Relaxed structures from a DFT study of these cases:
- B on Si's site with added H near the interface of HfO2/SiO2 on Si0.75Ge0.25(001) strained to Si
- B on Si's site near the interface of HfO2/SiO2 on Si0.75Ge0.25(001) strained to Si

They can include metastable forms and reference structures, such as a clean host or a free molecule. Learned potentials proposed many of the starting structures, and made any amorphous part.

A periodic cell (BGe22H5Hf33O130Si99, charge +1, net moment 1 μB), relaxed in r2SCAN:
290
Lattice="10.8885 0 0 0 10.8885 0 1.0626 -0.3853 38.1647" pbc="T T T"
O 2.833 2.766 0.108
Si 4.04 3.862 0.228
O 8.303 8.136 0.158
Si 9.469 9.27 0.206
Si 1.581 1.751 0.328
Si 1.99 7.055 0.292
Si 4.062 9.392 0.292
Si 7.197 6.978 0.405
Si 7.492 1.801 0.488
Si 9.133 3.572 0.493
Si 0.236 8.136 1.514
Ge 2.813 0.056 1.56
Si 8.502 0.051 1.649
Si 5.668 2.772 1.623
Ge 5.578 8.177 1.648
Si 3.057 5.504 1.652
Ge 0.053 2.751 1.781
Ge 8.291 5.384 1.751
Si 4.281 1.374 2.949
Ge 1.544 4.208 3.005
Si 9.796 6.787 2.97
Si 1.506 9.52 2.986
Ge 7.008 9.611 2.98
Si 4.321 6.804 3.124
Si 9.751 1.292 3.19
Si 6.902 4.089 3.152
Si 5.597 0.038 4.396
Ge 2.917 2.732 4.383
Si 2.897 8.197 4.391
Ge 8.388 8.154 4.373
Si 8.331 2.711 4.451
Si 0.183 5.5 4.456
Si 5.635 5.47 4.538
Si 0.242 10.841 4.491
Si 1.571 1.365 5.827
Si 6.96 1.362 5.772
Si 4.243 4.101 5.806
Si 9.718 4.091 5.803
Si 1.551 6.846 5.77
Si 4.269 9.545 5.79
Si 9.726 9.514 5.792
Si 7.025 6.827 5.851
Si 2.95 0.037 7.197
Ge 8.336 -0.006 7.167
Ge 5.595 2.709 7.177
Si 11.08 2.73 7.193
Ge 2.884 5.473 7.194
Si 8.395 5.466 7.207
Ge 11.052 8.14 7.198
Si 5.638 8.193 7.2
Si 9.714 1.362 8.549
Si 4.277 1.362 8.62
Si 1.524 4.1 8.586
Ge 6.979 4.111 8.568
Si 4.292 6.813 8.572
Si 9.713 6.793 8.632
Si 6.989 9.534 8.598
Ge 1.549 9.559 8.566
Si 11.012 -0.009 9.947
Si 2.933 2.787 9.94
Si 5.673 0.025 9.988
Ge 8.331 2.68 9.991
Si 11.085 5.448 10.003
Si 5.608 5.459 9.982
Ge 2.93 8.164 9.998
Si 8.343 8.175 9.977
Si 1.536 1.38 11.157
Si 9.671 4.104 11.307
Si 6.967 6.819 11.313
Si 4.351 9.538 11.322
Si 4.29 4.104 11.401
Si 1.549 6.803 11.4
Si 9.671 9.533 11.391
Si 6.977 1.341 11.464
Ge 2.932 0.085 12.553
Ge 11.029 2.645 12.57
Ge 8.281 5.436 12.737
Si 11.052 8.174 12.749
Si 5.657 2.763 12.838
Si 3.004 5.547 12.775
Ge 5.652 8.157 12.795
Si 8.312 -0.053 12.857
Ge 1.528 4.085 13.883
Si 1.633 9.574 13.929
Si 4.271 1.321 14.103
Si 9.736 1.325 14.093
Si 9.665 6.821 14.115
Si 6.877 4.211 14.28
Si 4.357 6.812 14.306
Ge 6.987 9.479 14.399
Si 2.609 2.513 15.223
Si 0.534 0.195 15.342
Si 8.653 2.992 15.341
Si 10.883 5.207 15.258
B 5.9 5.794 15.412
Si 3.254 8.706 15.398
Si 5.016 10.404 15.444
Si 8.099 7.701 15.678
O 1.546 1.41 15.794
O 9.798 4.087 15.823
O 6.89 6.628 15.951
H 4.236 4.808 16.422
H 0.778 5.819 16.353
O 3.071 3.381 16.551
O 8.192 2.162 16.678
O 5.054 5.264 16.728
O 11.167 10.257 16.735
H 5.271 -0.048 16.848
O 2.435 8.617 16.856
O 8.777 7.963 17.153
Si 1.235 9.345 17.703
O 6.571 3.614 18.013
Si 2.604 3.359 18.123
Si 7.91 2.698 18.177
O 10.023 5.872 18.18
O 1.105 3.979 18.255
Si 5.374 4.631 18.285
Si 9.729 7.456 18.377
O 11.145 8.239 18.36
O 2.704 1.866 18.689
O 9.289 3.409 18.676
O 3.88 4.191 18.748
Si 10.528 4.472 18.841
O 1.924 10.244 18.86
O 7.401 1.532 19.142
O 5.952 5.634 19.396
Si 2.072 0.749 19.679
O 8.967 7.712 19.808
O 0.591 1.318 20.048
O 6.673 10.08 20.138
Si 7.539 0.553 20.415
O 10.758 4.734 20.403
O 9.145 0.289 20.538
Si 6.399 5.232 20.932
O 2.953 0.58 21.013
Si 10.394 1.056 21.197
O 7.838 4.558 21.168
Si 9.185 7.999 21.395
O 5.284 4.198 21.537
Hf 5.995 8.829 21.484
O 6.391 6.692 21.641
O 10.363 8.963 21.722
O 7.108 1.198 21.82
O 3.245 5.772 21.8
O 10.018 2.431 22.045
Hf 9.707 4.475 21.995
O 4.143 8.242 22.014
O 9.315 6.591 22.248
O 7.856 8.592 22.229
O 2.876 3.146 22.292
Si 3.895 4.383 22.325
O 1.545 7.71 22.293
O 11.03 0.29 22.476
Si 3.009 7.2 22.513
O 5.367 10.307 22.737
Hf 3.165 1.043 22.933
O 11.288 4.818 23.295
Hf 0.687 9.244 23.269
O 2.577 9.969 23.433
Hf 7.575 6.661 23.501
Hf 6.582 0.854 23.708
O 4.911 1.973 23.742
O 1.595 1.826 23.86
O 3.841 4.616 23.981
O 6.466 5.024 23.955
Hf 10.436 1.549 24.105
O 8.855 4.871 24.099
O 8.409 1.996 24.165
O 3.341 7.223 24.189
O 5.869 7.633 24.182
Hf 1.85 3.837 24.317
Hf 4.424 9.211 24.287
O 11.458 7.836 24.805
Hf 10.427 6.04 24.886
O 8.729 7.462 24.947
O 10.636 10.613 24.881
O 6.221 10.15 25.048
Hf 5.033 5.932 25.129
O 3.717 0.34 25.207
Hf 7.496 3.618 25.164
O 11.005 3.076 25.403
O 1.379 5.486 25.611
O 6.581 1.675 25.708
Hf 4.541 2.203 25.882
O 2.717 3.019 26.04
O 5.581 4.019 26.067
Hf 2.149 7.322 26.16
O 3.709 8.777 26.185
O 6.698 6.273 26.465
O 3.754 6.029 26.654
O 8.602 9.774 26.678
O 9.791 5.998 26.761
Hf 6.816 -0.246 26.918
Hf 8.295 7.59 26.944
Hf 10.52 10.43 26.939
O 1.456 0.783 26.999
O 1.273 9.123 27.02
O 7.99 3.76 27.057
Hf 3.015 10.476 27.063
O 9.924 1.462 27.184
Hf 0.934 2.721 27.304
O 4.688 0.886 27.507
O 6.497 8.811 27.713
Hf 6.504 4.918 28.039
O 1.935 6.903 28.22
O 9.965 7.942 28.181
O 7.264 1.132 28.348
O 10.386 3.916 28.354
Hf 8.872 2.498 28.531
O 2.241 3.786 28.468
O 4.903 3.659 28.589
Hf 3.369 5.473 28.64
O 8.016 6.172 28.697
Hf 9.95 5.855 28.906
O 5.216 6.385 28.995
O 2.763 9.72 29.02
O 10.615 10.336 29.023
Hf 0.825 8.513 29.131
Hf 5.594 1.881 29.356
O 0.917 1.868 29.502
Hf 5.761 8.323 29.544
O 7.292 3.471 29.556
O 5.403 10.477 29.809
O 3.726 1.506 30.052
O 11.063 6.937 30.272
O 9.269 1.881 30.427
Hf 2.351 2.967 30.351
O 2.9 5.111 30.529
O 7.374 8.196 30.526
Hf 10.892 0.49 30.736
Hf 3.602 10.359 30.672
O 9.529 4.665 30.893
O 4.397 8.466 31.045
O 0.909 9.361 31.04
O 5.845 2.503 31.393
Hf 7.921 3.242 31.546
O 1.94 0.856 31.755
O 1.049 3.69 31.804
Si 10.569 4.503 32.11
Si 7.701 8.403 32.094
O 3.495 3.38 32.224
O 7.067 4.926 32.231
Hf 11.153 7.868 32.293
O 9.874 0.092 32.43
O 2.383 7.213 32.416
O 9.162 7.843 32.366
O 7.452 9.952 32.463
Hf 2.505 5.184 32.606
Si 4.824 2.6 32.667
O 7.8 1.707 32.789
O 11.224 5.813 32.778
O 6.491 7.59 32.914
O 3.205 9.837 32.855
O 4.253 1.119 33.045
Si 8.4 0.245 33.072
Si 2.74 0.475 33.142
O 4.713 5.941 33.093
Hf 4.045 7.95 33.113
O 9.751 3.583 33.212
Si 6.363 5.936 33.241
O 5.428 3.319 34.005
O 11.189 8.713 34.094
O 1.916 0.779 34.463
O 2.426 5.182 34.573
O 8.255 0.057 34.699
O 7.17 5.834 34.66
Si 9.967 3.429 34.87
O 3.407 7.597 34.977
O 11.494 2.882 35.22
O 8.78 2.5 35.421
O 9.625 4.905 35.422
O 9.247 7.461 35.41
O 3.476 2.537 35.497
Si 5.103 2.791 35.527
Si 10.749 8.126 35.52
Si 1.943 1.959 35.581
Si 8.476 6.051 35.611
Si 2.429 6.433 35.592
Si 7.795 1.232 35.705
O 6.183 1.561 35.668
O 11.812 6.966 35.892
O 5.433 3.778 36.792
O 10.802 9.197 36.78
O 1.843 1.268 37.05
O 2.838 5.855 37.067
O 7.863 5.972 37.119
O 8.11 0.763 37.215
H 10.704 3.635 37.349
H 5.779 9.584 37.256
O 4.011 7.908 37.99

A periodic cell (BGe22H5Hf33O130Si99, charge +1, net moment 1 μB), relaxed in r2SCAN:
290
Lattice="10.8885 0 0 0 10.8885 0 1.0626 -0.3853 38.1647" pbc="T T T"
O 2.843 2.762 0.11
Si 4.049 3.86 0.222
O 8.315 8.132 0.16
Si 9.479 9.268 0.2
Si 1.59 1.748 0.325
Si 2.002 7.053 0.286
Si 4.076 9.389 0.289
Si 7.208 6.974 0.402
Si 7.503 1.798 0.482
Si 9.145 3.57 0.489
Si 0.249 8.135 1.509
Si 8.515 0.05 1.644
Ge 2.826 0.054 1.558
Si 5.68 2.772 1.62
Si 3.069 5.503 1.649
Ge 5.592 8.175 1.647
Ge 0.064 2.75 1.78
Ge 8.304 5.382 1.75
Si 4.295 1.373 2.944
Ge 1.558 4.206 3.002
Si 9.811 6.786 2.965
Si 1.519 9.518 2.983
Ge 7.022 9.611 2.977
Si 4.334 6.801 3.122
Si 9.763 1.289 3.188
Si 6.914 4.087 3.15
Si 5.613 0.037 4.394
Ge 2.933 2.731 4.381
Si 8.345 2.71 4.449
Si 2.912 8.195 4.389
Ge 8.405 8.154 4.37
Si 0.197 5.499 4.454
Si 5.649 5.468 4.537
Si 0.257 10.839 4.489
Si 1.587 1.362 5.824
Si 6.975 1.361 5.771
Si 4.258 4.098 5.806
Si 9.733 4.09 5.8
Si 1.567 6.844 5.769
Si 7.042 6.827 5.846
Si 4.286 9.543 5.786
Si 9.742 9.514 5.793
Si 2.968 0.036 7.194
Ge 8.353 -0.005 7.167
Si 0.21 2.73 7.189
Ge 5.611 2.707 7.178
Ge 2.899 5.471 7.195
Si 8.412 5.467 7.203
Ge 11.07 8.139 7.198
Si 5.656 8.194 7.197
Si 9.733 1.366 8.548
Si 4.292 1.36 8.621
Si 1.538 4.096 8.588
Ge 6.996 4.114 8.565
Si 4.315 6.811 8.567
Si 9.731 6.791 8.631
Si 7.005 9.536 8.597
Ge 1.572 9.556 8.564
Si 11.036 -0.006 9.939
Si 2.952 2.786 9.942
Si 5.689 0.026 9.99
Ge 8.352 2.691 9.989
Si 11.098 5.443 10.005
Si 5.625 5.457 9.983
Ge 2.959 8.162 9.994
Si 8.361 8.175 9.972
Si 1.554 1.381 11.159
Si 9.682 4.11 11.324
Si 6.985 6.82 11.312
Si 4.375 9.534 11.328
Si 4.308 4.104 11.407
Si 1.583 6.791 11.388
Si 9.694 9.536 11.375
Si 6.989 1.36 11.456
Ge 2.955 0.085 12.548
Ge 11.051 2.649 12.574
Si 11.092 8.175 12.714
Si 8.34 -0.029 12.824
Ge 8.274 5.437 12.754
Si 3.02 5.538 12.787
Ge 5.664 8.134 12.803
Si 5.674 2.772 12.853
Ge 1.56 4.065 13.901
Si 1.66 9.56 13.914
Si 4.288 1.317 14.101
Si 9.749 1.329 14.088
Si 9.731 6.811 14.079
Si 6.875 4.224 14.323
Si 4.372 6.795 14.331
Ge 7.012 9.519 14.354
Si 2.626 2.481 15.246
Si 0.534 0.162 15.318
Si 8.66 2.99 15.345
Si 10.914 5.193 15.263
Si 3.279 8.699 15.394
Si 5.042 10.402 15.438
B 5.755 5.688 15.512
Si 8.273 7.854 15.609
O 1.556 1.357 15.763
O 9.804 4.093 15.817
O 6.992 6.729 16.006
H 0.789 5.828 16.356
O 3.062 3.294 16.574
O 8.189 2.155 16.671
O 11.162 10.216 16.708
H 5.312 -0.056 16.84
O 5.197 5.404 16.766
O 2.465 8.631 16.852
H 6.872 6.732 16.97
O 8.844 8.032 17.142
Si 1.264 9.359 17.695
O 6.476 3.529 18
Si 2.595 3.397 18.121
Si 7.856 2.693 18.164
O 1.066 3.984 18.221
Si 5.335 4.654 18.193
O 10.012 5.897 18.16
Si 9.777 7.483 18.384
O 11.198 8.245 18.382
O 9.222 3.453 18.649
O 3.84 4.273 18.723
O 2.697 1.933 18.773
Si 10.497 4.476 18.814
O 1.947 10.29 18.822
O 7.421 1.496 19.129
O 5.988 5.593 19.355
Si 2.061 0.773 19.69
O 8.979 7.734 19.791
O 0.557 1.291 20.044
O 6.652 10.059 20.134
Si 7.521 0.532 20.412
O 10.726 4.73 20.378
O 9.122 0.253 20.566
Si 6.385 5.209 20.898
O 2.92 0.558 21.032
Si 10.373 1.033 21.203
O 7.822 4.542 21.183
Si 9.179 7.995 21.39
O 5.265 4.189 21.52
Hf 5.977 8.808 21.485
O 6.377 6.675 21.613
O 10.356 8.955 21.726
O 7.078 1.188 21.809
O 3.223 5.758 21.8
O 10.004 2.415 22.042
Hf 9.696 4.459 21.981
O 4.124 8.229 22.011
O 9.307 6.579 22.227
O 7.844 8.577 22.218
O 2.863 3.133 22.297
Si 3.883 4.371 22.316
O 1.528 7.697 22.3
O 11.02 0.279 22.484
Si 2.993 7.185 22.512
O 5.351 10.293 22.736
Hf 3.152 1.03 22.941
O 11.278 4.805 23.286
Hf 0.677 9.234 23.276
O 2.567 9.953 23.444
Hf 7.563 6.635 23.474
Hf 6.568 0.842 23.701
O 4.901 1.964 23.743
O 1.582 1.814 23.866
O 3.834 4.606 23.975
O 6.454 5.006 23.953
Hf 10.424 1.54 24.106
O 8.845 4.855 24.086
O 8.396 1.98 24.159
O 3.33 7.21 24.189
O 5.86 7.615 24.161
Hf 1.842 3.827 24.309
Hf 4.414 9.196 24.285
O 11.442 7.825 24.809
Hf 10.416 6.025 24.876
O 8.71 7.44 24.929
O 10.627 10.604 24.883
O 6.21 10.136 25.045
Hf 5.023 5.92 25.122
O 3.708 0.331 25.208
Hf 7.487 3.603 25.157
O 10.993 3.07 25.401
O 1.369 5.476 25.603
O 6.572 1.663 25.705
Hf 4.532 2.194 25.88
O 2.707 3.01 26.036
O 5.574 4.009 26.066
Hf 2.139 7.31 26.156
O 3.702 8.764 26.184
O 6.684 6.266 26.462
O 3.744 6.016 26.649
O 8.594 9.761 26.669
O 9.778 5.987 26.751
Hf 6.809 -0.257 26.912
Hf 8.286 7.577 26.928
Hf 10.511 10.418 26.938
O 1.448 0.773 27
O 1.266 9.114 27.018
O 7.982 3.749 27.05
Hf 3.007 10.466 27.059
O 9.916 1.45 27.181
Hf 0.927 2.712 27.298
O 4.68 0.877 27.506
O 6.49 8.802 27.709
Hf 6.495 4.908 28.032
O 1.924 6.89 28.216
O 9.96 7.932 28.17
O 7.258 1.122 28.344
O 10.379 3.908 28.35
Hf 8.864 2.489 28.525
O 2.233 3.777 28.465
O 4.896 3.649 28.588
Hf 3.362 5.463 28.635
O 8.009 6.163 28.69
Hf 9.942 5.848 28.897
O 5.209 6.376 28.992
O 2.757 9.708 29.017
O 10.607 10.325 29.023
Hf 0.819 8.504 29.126
Hf 5.588 1.87 29.351
O 0.912 1.859 29.502
Hf 5.758 8.313 29.539
O 7.285 3.462 29.551
O 5.397 10.466 29.806
O 3.721 1.495 30.051
Hf 2.347 2.957 30.347
O 11.052 6.93 30.268
O 9.262 1.87 30.422
O 2.894 5.103 30.527
O 7.372 8.188 30.524
Hf 10.886 0.481 30.733
Hf 3.596 10.348 30.668
O 9.524 4.654 30.891
O 4.394 8.455 31.042
O 0.907 9.352 31.037
O 5.842 2.493 31.39
Hf 7.916 3.232 31.54
O 1.936 0.847 31.756
O 1.046 3.68 31.803
Si 10.566 4.493 32.106
Si 7.699 8.397 32.092
O 3.493 3.373 32.222
O 7.066 4.917 32.231
Hf 11.151 7.858 32.287
O 9.871 0.085 32.43
O 2.381 7.203 32.413
O 9.16 7.838 32.367
O 7.449 9.946 32.462
Hf 2.502 5.175 32.601
Si 4.822 2.591 32.664
O 7.798 1.702 32.79
O 11.222 5.804 32.774
O 6.489 7.582 32.913
O 3.205 9.828 32.853
O 4.251 1.112 33.049
Si 8.398 0.238 33.07
Si 2.739 0.466 33.14
O 4.713 5.933 33.093
Hf 4.044 7.941 33.106
O 9.752 3.575 33.212
Si 6.363 5.929 33.239
O 5.429 3.311 34.002
O 11.193 8.703 34.09
O 1.918 0.771 34.464
O 2.424 5.175 34.572
O 8.255 0.051 34.698
O 7.172 5.828 34.659
Si 9.97 3.423 34.867
O 3.407 7.591 34.974
O 11.497 2.876 35.221
O 8.784 2.493 35.424
O 9.628 4.899 35.422
O 9.251 7.456 35.41
O 3.479 2.532 35.499
Si 5.105 2.785 35.523
Si 10.753 8.119 35.516
Si 1.946 1.953 35.579
Si 8.479 6.045 35.607
Si 2.431 6.427 35.587
Si 7.798 1.226 35.703
O 6.186 1.556 35.67
O 11.815 6.96 35.896
O 5.438 3.775 36.788
O 10.807 9.194 36.775
O 1.848 1.265 37.051
O 2.846 5.852 37.064
O 7.869 5.968 37.119
O 8.114 0.758 37.215
H 10.718 3.636 37.347
H 5.795 9.582 37.253
O 4.027 7.904 37.987

A periodic cell (BGe22H5Hf33O130Si99, charge +1, net moment 1 μB), relaxed in r2SCAN:
290
Lattice="10.8885 0 0 0 10.8885 0 1.0626 -0.3853 38.1647" pbc="T T T"
O 2.846 2.745 0.1
Si 4.049 3.845 0.231
O 8.317 8.114 0.154
Si 9.477 9.253 0.212
Si 1.592 1.733 0.328
Si 2 7.038 0.295
Si 4.075 9.371 0.294
Si 7.207 6.96 0.41
Si 7.502 1.784 0.49
Si 9.145 3.553 0.496
Si 0.247 8.118 1.514
Ge 2.825 0.037 1.556
Si 8.511 0.032 1.648
Si 5.678 2.753 1.623
Si 3.067 5.486 1.651
Ge 5.59 8.159 1.65
Ge 0.066 2.732 1.78
Ge 8.302 5.365 1.751
Si 4.295 1.352 2.948
Ge 1.558 4.187 3.008
Si 9.811 6.766 2.971
Si 1.521 9.499 2.985
Ge 7.022 9.591 2.984
Si 4.335 6.782 3.124
Si 9.765 1.27 3.188
Si 6.916 4.066 3.152
Si 5.612 0.017 4.394
Ge 2.933 2.71 4.379
Si 8.347 2.688 4.45
Ge 8.403 8.133 4.37
Si 2.912 8.175 4.39
Si 5.649 5.447 4.536
Si 0.199 5.48 4.455
Si 0.257 10.819 4.489
Si 1.589 1.341 5.823
Si 6.977 1.338 5.772
Si 4.258 4.077 5.806
Si 9.736 4.068 5.801
Si 1.568 6.823 5.772
Si 7.044 6.802 5.846
Si 4.287 9.521 5.788
Si 9.743 9.491 5.792
Si 2.968 0.014 7.193
Ge 8.352 -0.033 7.166
Si 0.212 2.705 7.189
Ge 5.614 2.687 7.173
Ge 2.9 5.448 7.194
Si 8.415 5.443 7.202
Ge 11.069 8.117 7.196
Si 5.656 8.165 7.194
Si 9.736 1.338 8.544
Si 4.297 1.338 8.613
Si 1.542 4.072 8.589
Ge 6.999 4.091 8.565
Si 4.314 6.786 8.569
Si 9.736 6.765 8.632
Ge 1.571 9.534 8.562
Si 7.009 9.497 8.594
Si 11.033 -0.034 9.94
Si 2.959 2.763 9.94
Si 5.692 -0.007 9.972
Ge 8.356 2.663 9.983
Si 5.629 5.433 9.984
Si 11.104 5.42 10.009
Ge 2.954 8.136 9.993
Si 8.361 8.137 9.978
Si 1.56 1.354 11.149
Si 9.684 4.083 11.32
Si 6.983 6.785 11.328
Si 4.372 9.514 11.313
Si 7 1.312 11.432
Si 4.321 4.074 11.408
Si 1.588 6.766 11.399
Si 9.698 9.498 11.376
Ge 2.95 0.055 12.546
Ge 11.069 2.633 12.566
Si 11.08 8.135 12.732
Si 8.335 -0.073 12.82
Si 5.693 2.717 12.827
Ge 8.284 5.4 12.778
Si 3.04 5.516 12.794
Ge 5.667 8.138 12.795
Ge 1.568 4.053 13.904
Si 1.651 9.537 13.915
Si 4.291 1.296 14.087
Si 9.78 1.275 14.055
Si 9.698 6.799 14.111
Si 6.874 4.147 14.309
Si 4.368 6.82 14.319
Ge 7.015 9.486 14.366
Si 2.643 2.473 15.24
Si 0.553 0.152 15.322
Si 8.707 2.934 15.289
Si 10.908 5.177 15.251
Si 3.27 8.706 15.4
Si 5.045 10.391 15.428
B 5.79 5.975 15.644
Si 8.159 7.753 15.645
O 1.569 1.356 15.768
O 9.818 4.045 15.809
O 6.954 6.693 15.929
H 0.789 5.785 16.355
O 3.097 3.267 16.588
H 6.494 3.681 16.637
O 8.23 2.113 16.667
O 11.172 10.239 16.728
H 5.306 -0.054 16.83
O 5.096 5.556 16.819
O 2.466 8.641 16.87
O 8.841 8.035 17.119
O 6.476 3.608 17.638
Si 1.261 9.366 17.709
Si 7.927 2.699 18.127
Si 2.594 3.377 18.119
O 1.074 3.98 18.223
Si 5.264 4.77 18.186
O 10.031 5.913 18.152
Si 9.755 7.502 18.356
O 11.182 8.261 18.392
O 9.218 3.499 18.645
O 3.838 4.267 18.745
O 2.704 1.932 18.8
Si 10.523 4.516 18.813
O 1.939 10.291 18.854
O 7.259 1.723 19.189
O 6.108 5.391 19.387
Si 2.058 0.773 19.717
O 8.96 7.738 19.774
O 0.56 1.312 20.067
O 6.621 10.177 20.137
Si 7.458 0.661 20.427
O 10.733 4.743 20.378
O 9.07 0.417 20.492
Si 6.405 5.167 20.979
O 2.914 0.574 21.063
Si 10.35 1.089 21.208
O 7.837 4.522 21.292
Si 9.179 8.015 21.362
Hf 5.977 8.855 21.456
O 5.258 4.174 21.575
O 6.369 6.678 21.587
O 10.352 8.985 21.686
O 7.045 1.282 21.84
O 3.24 5.782 21.801
Hf 9.734 4.5 22.013
O 4.134 8.256 22.001
O 10.02 2.465 22.069
O 9.313 6.614 22.224
O 7.835 8.599 22.184
O 2.843 3.159 22.329
Si 3.87 4.392 22.349
O 1.535 7.726 22.28
O 10.939 0.292 22.491
Si 2.999 7.214 22.506
O 5.376 10.308 22.738
Hf 3.143 1.056 22.975
O 11.3 4.857 23.307
Hf 0.665 9.251 23.26
O 2.553 9.973 23.445
Hf 7.567 6.668 23.469
Hf 6.559 0.872 23.73
O 4.894 1.992 23.768
O 1.558 1.825 23.871
O 3.82 4.638 23.999
O 6.461 5.042 23.951
Hf 10.409 1.549 24.132
O 8.856 4.883 24.098
O 8.387 1.997 24.172
O 3.332 7.24 24.18
O 5.865 7.641 24.161
Hf 1.834 3.842 24.337
Hf 4.415 9.216 24.282
O 11.446 7.843 24.796
Hf 10.414 6.051 24.9
O 8.706 7.462 24.936
O 10.626 10.608 24.891
Hf 5.03 5.949 25.129
O 6.196 10.158 25.06
O 3.697 0.357 25.204
Hf 7.488 3.632 25.16
O 10.987 3.095 25.413
O 1.366 5.497 25.631
O 6.569 1.684 25.723
Hf 4.535 2.216 25.911
O 2.704 3.021 26.049
O 5.575 4.034 26.056
Hf 2.141 7.332 26.158
O 3.703 8.786 26.179
O 6.685 6.28 26.468
O 3.747 6.042 26.651
O 8.584 9.776 26.679
O 9.772 6.007 26.768
Hf 6.794 -0.248 26.931
Hf 8.279 7.595 26.943
Hf 10.502 10.427 26.947
O 1.44 0.785 27
O 1.261 9.124 27.019
O 7.98 3.765 27.053
Hf 2.998 10.479 27.062
O 9.908 1.463 27.178
Hf 0.92 2.723 27.316
O 4.682 0.869 27.51
O 6.485 8.805 27.718
Hf 6.492 4.917 28.037
O 1.931 6.913 28.221
O 9.952 7.95 28.183
O 7.257 1.13 28.354
O 10.372 3.921 28.357
Hf 8.859 2.5 28.532
O 2.23 3.792 28.47
O 4.898 3.636 28.561
Hf 3.353 5.479 28.637
O 7.999 6.178 28.699
Hf 9.932 5.859 28.914
O 5.205 6.374 28.997
O 2.751 9.725 29.019
O 10.606 10.34 29.027
Hf 0.814 8.515 29.134
Hf 5.589 1.876 29.364
O 0.91 1.872 29.498
O 7.283 3.475 29.556
Hf 5.753 8.314 29.55
O 5.399 10.471 29.811
O 3.719 1.504 30.05
O 11.055 6.936 30.27
O 9.264 1.885 30.424
Hf 2.346 2.967 30.353
O 2.904 5.107 30.528
O 7.366 8.188 30.531
Hf 10.886 0.493 30.74
Hf 3.596 10.356 30.672
O 9.521 4.669 30.895
O 4.386 8.46 31.042
O 0.9 9.361 31.042
O 5.837 2.506 31.393
Hf 7.915 3.244 31.55
O 1.934 0.856 31.754
O 1.042 3.691 31.8
Si 10.563 4.503 32.111
Si 7.695 8.401 32.099
O 3.488 3.376 32.227
O 7.061 4.927 32.232
Hf 11.148 7.868 32.3
O 9.867 0.093 32.428
O 2.378 7.21 32.416
O 9.157 7.843 32.367
O 7.446 9.951 32.459
Hf 2.501 5.182 32.608
Si 4.819 2.598 32.67
O 7.792 1.705 32.784
O 11.219 5.812 32.779
O 6.485 7.589 32.919
O 3.198 9.833 32.851
O 4.25 1.113 33.038
Si 8.393 0.243 33.071
Si 2.736 0.472 33.141
O 4.709 5.939 33.094
Hf 4.038 7.947 33.118
O 9.747 3.579 33.21
Si 6.358 5.935 33.246
O 5.426 3.313 34.007
O 11.185 8.709 34.098
O 1.913 0.774 34.462
O 2.424 5.176 34.572
O 8.251 0.053 34.695
O 7.168 5.83 34.662
Si 9.966 3.422 34.871
O 3.401 7.591 34.977
O 11.494 2.875 35.217
O 8.778 2.492 35.417
O 9.624 4.899 35.419
O 9.245 7.455 35.409
O 3.476 2.531 35.492
Si 5.103 2.784 35.531
Si 10.746 8.118 35.525
Si 1.943 1.952 35.584
Si 8.475 6.044 35.615
Si 2.426 6.425 35.596
Si 7.795 1.224 35.708
O 6.182 1.552 35.666
O 11.808 6.955 35.889
O 5.437 3.769 36.793
O 10.806 9.187 36.784
O 1.848 1.258 37.049
O 2.838 5.844 37.066
O 7.865 5.959 37.122
O 8.116 0.753 37.214
H 10.711 3.613 37.348
H 5.795 9.561 37.257
O 4.026 7.886 37.987
